Simulation summary

DD-r2SCANH predicts that Cr on the Ga site in rock-salt gallium mononitride [Fm-3m] (1 in 27) has a calculated widest band gap in the vicinity of the Fermi level of 2.377 eV, a calculated energy gap between occupied and unoccupied states of 2.377 eV, a net spin magnetisation per cell of 3 μ_B and a maximum local spin moment of 2.686 μ_B. In the lab, undoped GaN (P63mc) shows a band gap of 3.42 eV (direct).
DFT-HSE06 predicts that a neutral Sc vacancy (3-fold site) in Sc5Ir3 [P63/mcm] (32-atom cell, Sc-rich) (remark: doubtful: it includes the strain energy of another functional's geometry) has an E_f of 3.4 eV.
DFT (LDA) predicts that F on the N site in rock-salt indium mononitride [Fm-3m] (25% F) has a calculated energy gap between occupied and unoccupied states of 0.000 eV.
DFT (LDA) predicts that a 2D sheet of discandium trisulfide [P-3m1] (3 layers) has an electron effective mass m* of 0.84 m_0.
DFT-r2SCAN predicts that Co2Fe3Ni3 [P4mm] has an average volume per atom of 11 Å^3/atom.
DFT (LDA) predicts that S on the P site (site 5 of 6) in ordered GaP0.75As0.25 [Pm] (1 in 12) (remark: doubtful: it includes the strain energy of another functional's geometry) has a substitution energy E_sub of 0.3 eV.
HISS predicts that the (110) surface of Pd5Ni [P4/mmm] (5.8 Å film) has a calculated band gap E_g of 0.0 eV.
vdW-DF2 predicts that Mo on the Sb site in KB2SbO6 [R-3] (1 in 4) has a net spin magnetisation per cell of 1 μ_B and a maximum local spin moment of 0.734 μ_B.
HSE12s gives the (100) surface of MnAuZn2 [I-4m2] (8.0 Å film) a net magnetic moment μ of 1.1 Bohr magnetons per atom.
BEEF-vdW predicts that a neutral Te-site vacancy (next to 3 Ag and 3 Sb) in silver antimony ditelluride [P-3m1] (36-atom cell) has a DOS near E_F (about ±0.4 eV) of 0.408 states/eV per atom.
DFT-r2SCAN gives the (100) surface of Ag3Zn4Al4 [P-1] (14.1 Å film) a DOS near E_F (about ±0.2 eV) of 0.279 states/eV per atom.
DFT-HSE06 gives the (100) surface of In3Sn [I4/mmm] (7.0 Å film) (remark: doubtful: it includes the strain energy of another functional's geometry) a surface energy per unit area of 0.4 J/m2.